orthorhombic Ga3PtZr4 [Pmm2] was studied in DFT (r2SCAN), where its Fermi-level DOS projected onto Zr 4d orbitals (per eV per Zr atom) equals 0.88, its Fermi-level DOS projected onto Pt 5d orbitals (per eV per Pt atom) equals 0.24, its Fermi-level DOS projected onto Ga 4s orbitals (per eV per Ga atom) equals 0.011 and its Fermi-level DOS projected onto Ga 4p orbitals (per eV per Ga atom) equals 0.20.

monoclinic ordered SrIn0.5Ga0.5 [P2_1/m] was studied in DFT (r2SCAN), where its Fermi-level DOS projected onto Sr 4d orbitals (per eV per Sr atom) equals 0.12, its Fermi-level DOS projected onto In 5s orbitals (per eV per In atom) equals 0.011, its Fermi-level DOS projected onto In 5p orbitals (per eV per In atom) equals 0.15, its Fermi-level DOS projected onto Ga 4s orbitals (per eV per Ga atom) equals 0.009 and its Fermi-level DOS projected onto Ga 4p orbitals (per eV per Ga atom) equals 0.13.